We ran r2SCAN+rVV10 on the reaction O-H* + Mo(PhEt)2 → O-Mo(PhEt)(PhEt·H)* (Mo(PhEt)2 = bis(ethylbenzene)molybdenum) at a full inhibitor layer of bis(dimethylamino)dimethylsilane (bound by SiMe2(NMe2)2 + H* → SiC4H12N* + C2H7N; 2.1 per nm²), less one molecule per cell, on a-SiO₂ with a surface OH coverage of 4.1 per nm² (1.45 nm² surface unit cell) (remark: a spectator ligand has slipped on or left its metal; an unconfirmed saddle; one patch of a glass that a learned potential made; the reference layer relaxed to a lower form; the slab has a lower form) and found that its reacting H-C distance at the transition state is 2.02 Å, its reacting Mo-O distance at the transition state is 2.33 Å, its reacting O-H distance at the transition state is 1.33 Å and its reacting Mo-C distance at the transition state is 2.22 Å.